Simulation summary

Formula, Symmetry, Case, Functional, Remark, Contribution of {010} to the surface area of the equilibrium crystal shape (ECS) [%]
AlF2, Imma, face: (0 1 0), r2SCAN meta-GGA, with most of the surface rearranged, 19